DFT results

Compound	Symmetry	Method	Formation energy from the elements [eV per atom]
Mg2Al2Se3Te2	P-3m1	r²SCAN+D4	-1.05